DFT results

With r2SCAN+rVV10, we obtain for Mg2CuZnO4 [Pmm2] a calculated band gap of 0.00 eV.